First-principles data

TiV₂ (No. 139) | DFT-HSE06 | C13 113.5 GPa | C33 277.2 GPa | C44 25.83 GPa | Hill-averaged Poisson ratio 0.362 | longitudinal wave velocity of the polycrystalline aggregate 6.313 km s⁻¹ | isotropic aggregate V_S 2.931 km s⁻¹
HfZnNi (I4mm) | DFT-PBEsol | C13 138.7 GPa | C33 175.8 GPa | C44 51.03 GPa | direction-averaged Drude plasma frequency 2.934 eV | ħω_p,ab 3.098 eV | c-axis Drude plasma frequency 2.576 eV
Mg2LaNbO6 (R3) | DFT-PBEsol | C13 66.10 GPa | C33 183.7 GPa | C44 53.58 GPa | Hill-averaged Poisson ratio 0.288 | longitudinal wave velocity of the polycrystalline aggregate 6.235 km s⁻¹ | isotropic aggregate V_S 3.401 km s⁻¹
TaPt (No. 123) | DFT (LDA) | C13 204.9 GPa | C33 486.1 GPa | C44 177.1 GPa | Hill-averaged Poisson ratio 0.295 | longitudinal wave velocity of the polycrystalline aggregate 4.836 km s⁻¹ | isotropic aggregate V_S 2.606 km s⁻¹
La2PbTiO6 (R-3) | DFT-PBEsol | C13 43.40 GPa | C33 146.1 GPa | C44 32.22 GPa | Hill-averaged Poisson ratio 0.322 | longitudinal wave velocity of the polycrystalline aggregate 4.742 km s⁻¹ | isotropic aggregate V_S 2.432 km s⁻¹
InAl₂P₂As (No. 119) | DFT-PBEsol | C13 57.74 GPa | C33 108.6 GPa | C44 50.62 GPa | Hill-averaged Poisson ratio 0.280 | empirical Vickers hardness estimate 5.863 GPa | longitudinal wave velocity of the polycrystalline aggregate 5.846 km s⁻¹
Al₄P₃N (No. 160) | DFT-PBEsol | C13 56.97 GPa | C33 212.6 GPa | C44 40.59 GPa | Hill-averaged Poisson ratio 0.303 | empirical Vickers hardness estimate 6.665 GPa | longitudinal wave velocity of the polycrystalline aggregate 7.893 km s⁻¹
CaLaSe₂ (No. 123) | DFT-PBEsol | C13 17.76 GPa | C33 156.1 GPa | C44 22.64 GPa | Hill-averaged Poisson ratio 0.264 | longitudinal wave velocity of the polycrystalline aggregate 4.647 km s⁻¹ | isotropic aggregate V_S 2.631 km s⁻¹
Zr₂PtNiGe₂ (No. 160) | DFT-PBEsol | C13 100.8 GPa | C33 263.2 GPa | C44 71.30 GPa | Hill-averaged Poisson ratio 0.297 | longitudinal wave velocity of the polycrystalline aggregate 5.267 km s⁻¹ | isotropic aggregate V_S 2.829 km s⁻¹
ZrTa₂Ru (No. 99) | DFT-HSE06 | C13 142.7 GPa | C33 239.8 GPa | C44 109.1 GPa | Hill-averaged Poisson ratio 0.297 | longitudinal wave velocity of the polycrystalline aggregate 4.944 km s⁻¹ | isotropic aggregate V_S 2.655 km s⁻¹
CdScSe2 (R-3m) | DFT-PBEsol | C13 34.61 GPa | C33 104.5 GPa | C44 27.17 GPa | direction-averaged Drude plasma frequency 3.297 eV | ħω_p,ab 2.539 eV | c-axis Drude plasma frequency 4.441 eV
TaNb₂Ga (No. 123) | DFT-PBEsol | C13 125.6 GPa | C33 305.6 GPa | C44 81.15 GPa | direction-averaged Drude plasma frequency 3.892 eV | ħω_p,ab 3.636 eV | c-axis Drude plasma frequency 4.358 eV